Within SevenNet-l3i5 (machine-learned potential), Pd₅PtSn₈ (space group P2/m) is found to have an average volume per atom of 21.8 Å^3/atom.
CdHg2ZnS4 (space group P3m1) was studied in HSE03, where its m_e* equals 0.11 m₀.
MgCd2Sc6Ga3 (space group C2/m) was studied in MACE-MPA-0 (machine-learned potential), where its lowest q = 0 optical phonon frequency ν_opt (minus sign if imaginary) equals 40.47 cm⁻¹.
Within r²SCAN+D4, Cl₄Cs₂O₂U (space group C2/m) (+2.25% biaxial (001) strain at constant perpendicular cell length) is found to have a strain energy of 3.132 meV/atom and an avg. in-plane stress (+ = tension) of 0.715 GPa.
Within r2SCAN meta-GGA, BaIn₂Te₄ (space group I422) is found to have an average volume per atom of 38.6 Å^3/atom.
BaBi₂HfO₈ (space group C2/m) was studied in LAK (remark: doubtful: it includes the strain energy of another functional's geometry), where its ΔH_f equals -1.92 eV/atom.
MoS₄Se₂Sn₂ (space group C2/m) ((001)-plane biaxial strain: +1%) was studied in r²SCAN+rVV10, where its a-axis lattice constant equals 19.67 Å, its unit-cell edge length b equals 3.631 Å, its unit-cell parameter c equals 5.836 Å, its calculated density equals 4.935 g/cm³, its average nearest-neighbor distance ⟨d_NN⟩ equals 2.543 Å and its d_min(Se–first shell) equals 2.605 Å.
Cs₂O₆RuSc (space group Fm3̄m) was studied in MACE-MPA-0 (machine-learned potential), where its isotropic aggregate V_P equals 5.682 km s⁻¹, its transverse sound velocity v_t of the polycrystalline aggregate equals 3.074 km s⁻¹ and its elastic-constant Debye temperature T_D equals 419.9 K.